Computed values

Q: What does r2SCAN meta-GGA give for Mo₂S₃Se (Imm2, No. 44)?
A: The formation energy is -0.73 eV per atom.

Q: What does r2SCAN meta-GGA give for Sr₂MgAlIn₂ (Cm, No. 8)?
A: The formation energy is -0.43 eV per atom.

Q: What does r2SCAN+rVV10 give for In₂Ga₂Al₃As₇ (R3m, No. 160) (remark: doubtful: it includes the strain energy of another functional's geometry)?
A: The formation energy is -0.46 eV per atom.

Q: What does HSE06 hybrid DFT give for BaAg₂ZnSn (Imm2, No. 44) (remark: doubtful: it includes the strain energy of another functional's geometry)?
A: The formation energy is -0.31 eV per atom.

Q: What does SevenNet-0 (machine-learned potential) give for CoPd5 (P-62m)?
A: The formation energy is 0.04 eV per atom.

Task: estimate the HSE06 hybrid DFT result for Cd₂SSe (I-42d, No. 122).
Answer: formation energy -0.77 eV per atom

Task: estimate the SCAN result for Y₂AlInBr₈ (P-1, No. 2) (remark: doubtful: it includes the strain energy of another functional's geometry).
Answer: formation energy -1.66 eV per atom

Q: What does HSE06 hybrid DFT give for CdCoSnSe₄ (I-4, No. 82) (remark: not the ground state)?
A: The formation energy is -0.60 eV per atom.

Q: What does HSE06 hybrid DFT give for MgAg₂Al₂ (C2/m, No. 12)?
A: The formation energy is -0.09 eV per atom.

Task: estimate the MACE-MPA-0 (machine-learned potential) result for NbMnRu₂ (P4/mmm, No. 123).
Answer: formation energy -0.19 eV per atom

Q: What does PET-OMat-S (machine-learned potential) give for HfTiW₄ (F-43m, No. 216)?
A: The formation energy is -0.05 eV per atom.

Task: estimate the optPBE-vdW result for Y₂Ni₂Te (P-6m2, No. 187).
Answer: formation energy -0.85 eV per atom

Q: What does r2SCAN meta-GGA give for HgZn2S3 (P63mc)?
A: The formation energy is -0.71 eV per atom.

Q: What does MS-B86bl give for In₇As₂Sb₅ (R3m, No. 160) (remark: doubtful: it includes the strain energy of another functional's geometry)?
A: The formation energy is -0.13 eV per atom.

Experimentally, TaAl (phase not stated) has a formation enthalpy of -19.2 kcal/mol (298 K).
Task: estimate the r2SCAN meta-GGA result for TaAl (I4₁/amd, No. 141).
Answer: formation energy -0.23 eV per atom

Task: estimate the revTPSS result for LuY₂N₃ (Imm2, No. 44) (remark: doubtful: it includes the strain energy of another functional's geometry).
Answer: formation energy -1.55 eV per atom

Q: What does TM give for In₃Ga₄P₇ (R3m, No. 160) (remark: doubtful: it includes the strain energy of another functional's geometry)?
A: The formation energy is -0.24 eV per atom.

Task: estimate the DFT (PBEsol) result for ZrTiIr (Imma, No. 74).
Answer: formation energy -0.78 eV per atom

In experiments on SiO2 (alpha quartz, P3121), the formation enthalpy is -910.94 kJ/mol.
Q: What does HSE06 hybrid DFT give for SiO₂ (Ibam, No. 72) (remark: doubtful: it includes the strain energy of another functional's geometry)?
A: The formation energy is -2.92 eV per atom.

Task: estimate the GAM result for Hg₄ZnSe₂Te₃ (R3m, No. 160).
Answer: formation energy -0.09 eV per atom

Q: What does DFT (PBEsol) give for cubic perovskite CaNbO₃?
A: The formation energy is -2.81 eV per atom.

Q: What does PBEsol+D3(BJ) give for H₅NCl₂ (Imm2, No. 44)?
A: The formation energy is -0.85 eV per atom.

Task: estimate the HSE06+D3(BJ) result for P₂Te₃ (C2/m, No. 12).
Answer: formation energy 0.13 eV per atom

Q: What does PET-OMat-S (machine-learned potential) give for Sc₃RuGaAl₂Ge₂ (Amm2, No. 38)?
A: The formation energy is -0.74 eV per atom.